First-principles data

We ran r2SCAN+U on orthorhombic MnO5Te2 [No. 60] and found that its electron mass parallel to the c-axis is 0.68 m₀, its b-axis electron effective mass is 1.1 m₀ and its conduction-band effective mass along a is 2.3 m₀.
When LiAc3Ru2O9 [P-3m1] is calculated with r2SCAN, the atomic volume is 12.6 Å^3/atom.
We ran r2SCAN on BaPdPtZn [R3m] and found that its interband ε2 at 3 eV is 8.9 and its interband ε2 at 5 eV is 4.6.
When triclinic C32H32CuN2O10 [No. 2] is calculated with r2SCAN+rVV10, the effective mass of electrons at an angle of 12° to the crystallographic a axis is 0.90 m₀ and the electron effective mass at 15° from the normal to the ac plane is 5.9 m₀.
We ran r2SCAN+rVV10 on triclinic C2H8CdN4O8Re2S2 [No. 2] and found that its calculated electronic band gap is 3.24 eV.
When tetragonal GeSeU [No. 139] is calculated with r2SCAN, the crystallographic density Dx is 9.54 g/cm3. In experiments on GeSeU (tetragonal, P4/nmm), the density is 9.86 g/cm³ (calculated from X-ray lattice parameters).
When triclinic CuMg2O8P2 [No. 2] is calculated with r2SCAN, the elastic tensor component C44 is 58.9 GPa, the elastic tensor component C55 is 45.1 GPa, the elastic tensor component C66 is 64.6 GPa, the elastic tensor component C14 is -20.2 GPa, the elastic tensor component C15 is 26.3 GPa and the elastic tensor component C16 is -4.1 GPa.
When tetragonal AgPd7Sb2 [No. 139] is calculated with r2SCAN, the N(EF) is 0.34 per eV per atom.
When monoclinic Cl2Cu2ITl [No. 11] is calculated with r2SCAN+rVV10, the mean Tl Bader volume is 29.7 Å³, the mean Cu Bader volume is 13.0 Å³, the mean I Bader volume is 38.1 Å³ and the mean Cl Bader volume is 26.5 Å³.
When tetragonal Al3Pt12W [No. 123] is calculated with r2SCAN, the Fermi-level density of states g(EF) in the presence of SOC is 0.47 per eV per atom and the cohesive energy with SOC is 5.59 eV/atom.
When tetragonal Fr4PtS [No. 123] is calculated with HSE06, the calculated electronic band gap is 1.55 eV.
When tetragonal EuGe3Rh [No. 107] is calculated with r2SCAN, the EFG Vzz (Eu) is 2.23 ×10²¹ V/m², the asymmetry parameter of the electric field gradient at Eu is 0.03, the absolute value of eQV_zz/h at the europium nucleus is 48.6 MHz, the maximum europium nuclear quadrupole resonance (NQR) frequency is 14.6 MHz, the EFG Vzz (Rh) is -1.83 ×10²¹ V/m² and the asymmetry parameter of the electric field gradient at Rh is 0.03.